DFT results

Task: estimate the DFT-PBEsol result for KOsF$_{6}$ (potassium hexafluoroosmate(V)) (R$\bar{3}$m, #166).
Answer: ΔH$_{f}$ -2.2 eV per atom

Task: estimate the rVV10 result for F2 O1 Sn2 (C2/m, #12).
Answer: ΔH$_{f}$ -2.0 eV per atom

Q: What does hybrid DFT (HSE06) give for Al2 Ga1 In1 P1 Sb3 (Cm, #8)?
A: The ΔH$_{f}$ is -0.3 eV per atom.

Task: estimate the DFT-PBEsol result for Co1 In4 (I4/mmm, #139).
Answer: ΔH$_{f}$ 0.1 eV per atom

Q: What does MACE-MPA-0 (machine-learned potential) give for Al1 As5 B2 Ga2 (Cm, #8)?
A: The ΔH$_{f}$ is -0.1 eV per atom.

Q: What does DFT (r2SCAN) give for Cu1 V1 Zr1 (Imma, #74) (remark: doubtful: a missing or small moment may come from starting with too little spin, or none)?
A: The ΔH$_{f}$ is 0.0 eV per atom.

Task: estimate the PET-OMat-S (machine-learned potential) result for CsRb2MgCl5 (Immm).
Answer: ΔH$_{f}$ -2.1 eV per atom

Task: estimate the WC result for Sc2 Se4 Sr1 (Fd$\bar{3}$m, #227) (remark: doubtful: it includes the strain energy of another functional's geometry).
Answer: ΔH$_{f}$ -1.8 eV per atom

Task: estimate the hybrid DFT (HSE06) result for Cu2 S2 Se2 Sn1 Zn1 (Fmm2, #42).
Answer: ΔH$_{f}$ -0.6 eV per atom

Q: What does OFR2 give for Ge4 Pb5 Si3 (P3m1, #156) (remark: doubtful: it includes the strain energy of another functional's geometry)?
A: The ΔH$_{f}$ is 0.3 eV per atom.

Task: estimate the r2SCAN+D3(BJ)-ATM result for O11 Sb1 Sc1 Ti4 (Cm, #8).
Answer: ΔH$_{f}$ -3.1 eV per atom

Q: What does DFT-PBEsol give for Pd2 Ta3 (I4/mmm, #139)?
A: The ΔH$_{f}$ is -0.3 eV per atom.

Task: estimate the MACE-MPA-0 (machine-learned potential) result for Ba3 Ge1 O1 S4 (R3m, #160).
Answer: ΔH$_{f}$ -1.7 eV per atom

Task: estimate the revTPSS result for Cd4 Se1 Te3 (P3m1, #156) (remark: doubtful: it includes the strain energy of another functional's geometry).
Answer: ΔH$_{f}$ -0.4 eV per atom

Q: What does DFT (r2SCAN) give for ZrZnAl2 (P4/mmm)?
A: The ΔH$_{f}$ is -0.5 eV per atom.

Q: What does DFT (LDA) give for As1 Ba1 O3 (Fm$\bar{3}$m, #225)?
A: The ΔH$_{f}$ is -2.3 eV per atom.

Task: estimate the DFT-PBEsol result for Cu1 Ga1 N2 Ti4 (P$\bar{6}$m2, #187).
Answer: ΔH$_{f}$ -1.2 eV per atom

Task: estimate the optB88-vdW result for Hf2 S6 Ti1 (R$\bar{3}$, #148) (remark: doubtful: it includes the strain energy of another functional's geometry).
Answer: ΔH$_{f}$ -1.8 eV per atom

Q: What does hybrid DFT (HSE06) give for Ca1 Pb2 Sn1 Te4 (P2/m, #10)?
A: The ΔH$_{f}$ is -0.8 eV per atom.

Q: What does PET-MAD-S 1.6 (machine-learned potential) give for Cu3 Hf1 S4 (P$\bar{4}$3m, #215)?
A: The ΔH$_{f}$ is -0.7 eV per atom.

Task: estimate the hybrid DFT (HSE06) result for Hg1 Pb2 Sn1 Te4 (P4mm, #99).
Answer: ΔH$_{f}$ -0.3 eV per atom

Q: What does hybrid DFT (HSE06) give for In8 Mg1 (I4/mmm, #139)?
A: The ΔH$_{f}$ is 0.0 eV per atom.

Q: What does hybrid DFT (HSE06) give for Ca1 In2 Te4 (I4/m, #87)?
A: The ΔH$_{f}$ is -0.8 eV per atom.

Task: estimate the PET-OMat-S (machine-learned potential) result for Hf2 Mo1 Zr1 (P4/mmm, #123).
Answer: ΔH$_{f}$ 0.0 eV per atom